Simulation summary

Formula	Space group	System	Functional	Workfunction [eV]
RuNi4Al5(100) slab	C2/m	11.8 Å film	PBEsol	4.4